DFT results

reaction Ir(EtCp)(cod)* → Ir(cyclo[CCH2CH2CHCHCH2CH2CH])(EtCp)* + H* on Ir(211) precovered with 5.5 H per nm², 1.82 nm² cell, cod: 1,5-cyclooctadiene; r2SCAN+rVV10//rev-vdW-DF2 (remark: the same calculation in rev-vdW-DF2 missed its lab check on clean surfaces' barriers; the barrier may be far too high, as the path may not begin at the reactant's lowest pose; the clean surface was searched harder than the layer); ΔΔE_TS (covered − clean, each vs. gas phase): 1.81 eV
H abstraction from the dmbd ligand, Ru(dmbd)(CO)3* → Ru(CH3C(CH)C(CH2)CH3)(CO)3* + H*, on CO-covered Ru(0001) (7.5 nm⁻²), 1.59 nm² cell, dmbd: 2,3-dimethylbutadiene; rev-vdW-DF2 (remark: this method missed its lab check on clean surfaces' barriers; the barrier may be too high, as the path starts above the reactants' lowest state; only an estimate, as no saddle converged; it binds differently on the clean surface); ΔΔE_TS (covered − clean, each vs. gas phase): 1.13 eV
the reaction H2* → 2 H* on Rh(111) precovered with 1.9 hfac per nm², 1.57 nm² cell, hfac: hexafluoroacetylacetonate; optB88-vdW//rev-vdW-DF2 (remark: the same calculation in rev-vdW-DF2 missed its lab check on clean surfaces' barriers; the clean surface's cell may differ in width); ΔΔE_TS (covered − clean, each vs. gas phase): 0.05 eV
MoOCl4* + Al* → MoOCl3* + AlCl* on Mo(321) predosed to 5.4 Al per nm², surface cell area 1.11 nm²; RPBE//rev-vdW-DF2 (remark: the clean surface's value is doubtful; only an estimate, as no saddle converged); ΔΔE_TS (covered − clean, each vs. gas phase): 2.56 eV